Simulation summary

1. amorphous InGaZnO4, O atom (of a hydroxyl; neighbours In at 2.13 Å (which has 5 O), In at 2.19 Å (6 O); H at 0.979 Å; 0.98 Å from the defect) at interstitial H (charge +1; as a hydroxyl; nearest metals Zn at 2.3 Å, In at 2.5 Å, In at 2.6 Å, Ga at 2.8 Å and Zn at 3.0 Å), 1 eV broadening, energy scale calibrated to ZnO's measured peak: r2SCAN with a full core hole (remark: not checked against measurements; a learned potential made the glass) O K-edge XANES peak height (absolute cross section, peak 1 of 2) 1.31 Mb, oxygen K-edge photoabsorption cross section at peak 2 of 2 0.86 Mb